We ran r²SCAN+rVV10//rev-vdW-DF2 on the reaction Al(C2H5)3Cl* + NiCl* → Al(C2H5)2Cl* + Ni(C2H5)Cl* on the Al-terminated NiAl(100) surface (remark: the same calculation in rev-vdW-DF2 missed its lab check; the saddle is only one stage's, and another may be higher; DFT didn't follow the whole path) and found that its transition-state energy relative to the separately adsorbed reactants is 0.45 eV.